Simulation summary

Task: estimate the HSE06 on r²SCAN geometries result for slip by 1/2[110] on (001) in PbSe [Fm-3m] (between atomic planes 3.09 Å apart) (remark: not checked against measurements).
Answer: unstable stacking fault energy γ_usf with relaxation only normal to the slip plane 281 mJ/m²

Q: What does HSE06 on r²SCAN geometries give for slip by 1/3[-12-10] on (10-10) in GaN [P63mc] (between atomic planes 1.84 Å apart) (remark: not checked against measurements)?
A: The unstable stacking fault energy γ_usf with relaxation only normal to the slip plane is 2599 mJ/m².

Q: What does RPBE on r²SCAN geometries give for slip by 1/2[1-10] on the (111) plane in Cu3Pt [Pm-3m, no. 221] (between atomic planes 2.13 Å apart) (remark: not checked against measurements)?
A: The unstable SFE with both in-plane and out-of-plane relaxation is 252 mJ/m².

Task: estimate the LDA on r²SCAN geometries result for slip by 1/3[-12-10] on (10-10) in SiC [P63mc] (between atomic planes 0.89 Å apart, between its closer planes) (remark: not checked against measurements).
Answer: unstable SFE with both in-plane and out-of-plane relaxation 3920 mJ/m²

Q: What does DFT-r2SCAN give for slip by 1/3[-12-10] on (10-10) in ZnO [P63mc] (between atomic planes 1.83 Å apart, under 3% compressive strain along the plane's normal, counting the work against that constant stress) (remark: not checked against measurements)?
A: The unstable stacking fault energy γ_usf with relaxation only normal to the slip plane is 1191 mJ/m², the normalized displacement at the GSFE curve maximum, with atoms relaxed only normal to the fault plane is 0.5 and the τ_max (relaxed only along the normal) is 12.61 GPa.

Q: What does DFT-r2SCAN give for slip by 1/3[2-1-10] on the (0001) plane in InN [P63mc, no. 186] (in the shuffle set) (remark: not checked against measurements)?
A: The unstable stacking fault energy γ_usf with relaxation only normal to the slip plane is 1506 mJ/m², the normalized displacement at the GSFE curve maximum, with atoms relaxed only normal to the fault plane is 0.5 and the τ_max (relaxed only along the normal) is 13.89 GPa.

Task: estimate the PBEsol on r²SCAN geometries result for slip by 1/2[1-10] on the (111) plane in BeSe [F-43m, no. 216] (in the glide set) (remark: not checked against measurements).
Answer: unstable SFE with both in-plane and out-of-plane relaxation 1058 mJ/m²

Task: estimate the PBEsol on r²SCAN geometries result for slip by [100] on (010) in TiAl3 [I4/mmm] (between atomic planes 1.91 Å apart) (remark: not checked against measurements).
Answer: unstable stacking fault energy γ_usf with relaxation only normal to the slip plane 2240 mJ/m²

Q: What does RPBE on r²SCAN geometries give for slip by [100] on (001) in NiSi2 [Fm-3m] (between atomic planes 1.35 Å apart) (remark: not checked against measurements)?
A: The unstable stacking fault energy γ_usf with relaxation only normal to the slip plane is 1443 mJ/m².

Task: estimate the RPBE on r²SCAN geometries result for slip by 1/2[1-10] on the (110) plane in TaC [Fm-3m, no. 225] (under 3% compressive strain along the plane's normal, counting the work against that constant stress) (remark: not checked against measurements).
Answer: unstable stacking fault energy γ_usf with relaxation only normal to the slip plane 2366 mJ/m²

Q: What does DFT-r2SCAN give for slip by 1/2[11-1] on (112) in V [Im-3m] (remark: not checked against measurements; a lower, probably false magnetic state was set aside)?
A: The unstable stacking fault energy γ_usf with relaxation only normal to the slip plane is 827 mJ/m² and the normalized displacement at the GSFE curve maximum, with atoms relaxed only normal to the fault plane is 0.5.

Task: estimate the DFT-r2SCAN result for slip by 1/3[1-100] on (0001) in BeO [P63mc] (in the glide set) (remark: not checked against measurements).
Answer: unstable stacking fault energy γ_usf with relaxation only normal to the slip plane 1735 mJ/m², normalized displacement at the GSFE curve maximum, with atoms relaxed only normal to the fault plane 0.5, τ_max (relaxed only along the normal) 35.32 GPa and γ-surface energy at the full slip vector, atoms relaxed only perpendicular to the slip plane 75.1 mJ/m²

Q: What does DFT-r2SCAN give for [010](001) slip in NbAs [I41md, no. 109] (between atomic planes 1.97 Å apart) (remark: not checked against measurements)?
A: The unstable stacking fault energy γ_usf with relaxation only normal to the slip plane is 1941 mJ/m², the normalized displacement at the GSFE curve maximum, with atoms relaxed only normal to the fault plane is 0.5 and the τ_max (relaxed only along the normal) is 18.58 GPa.

Task: estimate the DFT-r2SCAN result for slip by 1/6[11-2] on the (111) plane in TiAl [P4/mmm, no. 123] (under 3% tensile strain along the plane's normal, counting the work against that constant stress) (remark: not checked against measurements; a lower, probably false magnetic state was set aside).
Answer: unstable stacking fault energy γ_usf with relaxation only normal to the slip plane 296 mJ/m², normalized displacement at the GSFE curve maximum, with atoms relaxed only normal to the fault plane 0.68 and γ-surface energy at the full slip vector, atoms relaxed only perpendicular to the slip plane 211 mJ/m²

Task: estimate the LDA on r²SCAN geometries result for slip by 1/6[11-2] on the (111) plane in Al [Fm-3m, no. 225] (under 3% tensile strain along the plane's normal, counting the work against that constant stress) (remark: not checked against measurements).
Answer: unstable stacking fault energy γ_usf with relaxation only normal to the slip plane 132 mJ/m² and γ-surface energy at the full slip vector, atoms relaxed only perpendicular to the slip plane 107 mJ/m²

Task: estimate the PBEsol on r²SCAN geometries result for slip by 1/2[110] on (001) in GaP [F-43m] (between atomic planes 1.36 Å apart) (remark: not checked against measurements).
Answer: unstable stacking fault energy γ_usf with relaxation only normal to the slip plane 2410 mJ/m²